Calculated properties

Formula  Case  Theory  Remark  Adsorption energy with surface reaction, referenced to the gas-phase molecule (exothermic negative) [eV]
AlMe2Cl adsorbed on dried amorphous SiO2, with strained, exposed Si and 1.4 free OH per nm²  coverage 0.69 per nm², reacted: split into AlCH3Cl (on O) and CH3 (on Si), 1 Al-C bond opened  ωB97M-V//r2SCAN+rVV10  the same calculation in r2SCAN+rVV10 missed its lab check; one small patch, and a learned potential made the glass; counts from the monomer, though the vapour can be largely dimers; the surface is metastable, as it has a lower form; other products may be lower  -3.64
tricarbonyl(1,3-cyclohexadiene)ruthenium adsorbed on bare Ru(0001)  coverage 0.99 per nm², reacted: split into RuC8H8O2 (on Ru) and CO (on Ru), 1 Ru-C bond opened  rev-vdW-DF2  the same calculation in r2SCAN+rVV10 missed its lab check; other products may be lower  -4.30
GaCl3 on clean W(110)  coverage 0.88 per nm², reacted: split into GaCl (on W) and 2 × Cl (on W), 2 Ga-Cl bonds opened  rev-vdW-DF2  the same calculation in r2SCAN+rVV10 missed its lab check; counts from the monomer, though the vapour can be largely dimers; other products may be lower  -4.52
MeCHO adsorbed on Si(100)-(2×1), with one OH and one H on each dimer, and every OH on the same side of the row  coverage 0.85 per nm², reacted: its O on 1 Si, 1 of its C on 1 Si, inserted into a surface bond, and in the surface 1 Si-Si bond opened  rev-vdW-DF2//r2SCAN+rVV10  not checked against measurements; other products may be lower  -1.61